Simulation summary

compound & space group & system & method & volume [Å³ per atom] \\
\hline
orthorhombic TlAuS$_{2}$ & Pmna & - & r²SCAN & 25 \\
triclinic BaSn$_{30}$MoSe$_{32}$ & P1 & - & r²SCAN+rVV10 & 27 \\
MnP-type MoAs & Pnma & - & r²SCAN+rVV10 & 16 \\
trigonal Ni$_{4}$TiGeRe$_{4}$Te$_{2}$O$_{28}$ & P312 & - & r²SCAN+U+rVV10 & 13 \\
triclinic Al$_{2}$Si$_{4}$O$_{10}$(O$_{2}$) & P$\bar{1}$ & - & r²SCAN+rVV10 & 12 \\
monoclinic Zn$_{2}$Al$_{4}$Cr$_{3}$Te$_{12}$ & C2/m & - & r²SCAN+rVV10 & 29 \\
Mn2Al3Si & C2 & no spin & r²SCAN & 12 \\
orthorhombic SrBi$_{2}$S$_{4}$ & Pnma & - & HSE06 & 25 \\